Computed values

* In-on-Hf substitutional defect near the amorphous HfO2/amorphous InGa3Zn2O8 heterointerface, distance to interface 1 = 1.8 Å, in a-HfO2, O coordination number 6: TASK (remark: one site in one model; a metastable level in HSE06; involves a charge at which the stack's own anions bond to each other; the same calculation in HSE06 missed its lab check) (+1/0) charge transition level above the a-InGa3Zn2O8 VBM 1.16 eV
* S-decorated O vacancy near the interface of amorphous Al2O3 on amorphous InGa3Zn2O8, at a depth of 0.7 Å in amorphous Al2O3 from interface 1: HSE06 (remark: one site in one model; one charge is only metastable; the passivant doesn't stay bonded at the defect; includes a wider rearrangement of the stack; an unsure charge correction; its depth differs with its charge; this method missed its lab check) (+6/+5) charge transition level above the a-InGa3Zn2O8 VBM 2.97 eV